Computed values

With optB88-vdW//rev-vdW-DF2, we obtain for the dissociation of MoN(CO)* into MoN* and CO* on Mo/N-terminated β-Mo2N(001) (remark: the same calculation in rev-vdW-DF2 missed its lab check; the saddle is mainly another motion than the bond's breaking) a barrier height from the adsorbed reactant to the transition state of 0.24 eV.

With rev-vdW-DF2, we obtain for the reaction SiHCl3* → SiCl3* + H* on Co/Si-terminated CoSi(100) (remark: this method missed its lab check; a pose with a barely broken bond is lower; it probably has a faster way to split; an earlier saddle may be higher; further bonds break past the saddle) a barrier height from the adsorbed reactant to the transition state of 0.01 eV.

Calculations on the reaction Ni(tmeda)Cl2* → Ni(CH3N(CH2)CH2CH2N(CH3)CH3)Cl2* + H* on Ni/Si-terminated NiSi(111) precovered with 2.6 Si per nm² (1.54 nm² cell, tmeda: tetramethylethylenediamine) with RPBE//rev-vdW-DF2 (remark: an adsorbed state may be short-lived; may be bound too weakly, as this method favours another spin) yield a barrier height from the adsorbed reactant to the transition state of 1.91 eV.

Calculations on the reaction CH3C(CH3)NCHC* → CH3C(CH2)NCHC* + H* on Si-terminated CoSi2(111) with rev-vdW-DF2 (remark: this method missed its lab check) yield a barrier height from the adsorbed reactant to the transition state of 0.80 eV.

With RPBE//rev-vdW-DF2, we obtain for bond scission in adsorbed CH3N yielding CH3* + N* on the Si/Ti-terminated (131) plane of the C54 polymorph of TiSi2 (Miller indices for a < b < c) a barrier height from the adsorbed reactant to the transition state of 1.64 eV.

With rev-vdW-DF2, we obtain for the reaction CCHCC* → CCHC* + C* on Ir(211) (remark: this method missed its lab check) a barrier height from the adsorbed reactant to the transition state of 1.52 eV.

Calculations on the reaction Ti(CH3CH(CH3)O)4(NH2)* → Ti(CH3CH(CH3)O)4* + NH2* on N/Ti-terminated TiN(100) with rev-vdW-DF2 (remark: this method missed its lab check) yield a barrier height from the adsorbed reactant to the transition state of 1.01 eV.

With RPBE//rev-vdW-DF2, we obtain for the reaction SiH2Cl2* → SiHCl2* + H* on Rh(211) (remark: it probably has a faster way to split; the saddle is mainly another motion than the bond's breaking; further bonds break past the saddle; the reactant is unbound in this method, so this means little) a barrier height from the adsorbed reactant to the transition state of 0.26 eV.

Calculations on WOF3* → WF3* + O* on the Si-terminated tetragonal WSi2(112) surface with r2SCAN+rVV10//rev-vdW-DF2 (remark: the same calculation in rev-vdW-DF2 missed its lab check; a much lower path may exist) yield a barrier height from the adsorbed reactant to the transition state of 1.48 eV.

With rev-vdW-DF2, we obtain for Mo(CH2CHCH2)4* dissociation into Mo(CH2CHCH2)3* and CH2CHCH2* on Mo(110) (remark: this method missed its lab check) a barrier height from the adsorbed reactant to the transition state of 0.66 eV and a transition-state energy relative to the gas-phase reactant of -1.75 eV.

With optB88-vdW//rev-vdW-DF2, we obtain for the surface reaction CH3CH2C* → CH3CHC* + H* on the Al-terminated γ-TiAl(110) surface (remark: the same calculation in rev-vdW-DF2 missed its lab check) a barrier height from the adsorbed reactant to the transition state of 0.98 eV.

Calculations on the reaction Hdmap* → dmap* + H* on Ni-terminated δ-Ni2Si(100) (axes b < a < c) (Hdmap: 1-dimethylamino-2-propanol, dmap: 1-dimethylamino-2-propoxide) with optB88-vdW//rev-vdW-DF2 (remark: the same calculation in rev-vdW-DF2 missed its lab check) yield a barrier height from the adsorbed reactant to the transition state of 0.93 eV and a transition-state energy relative to the gas-phase reactant of -0.94 eV.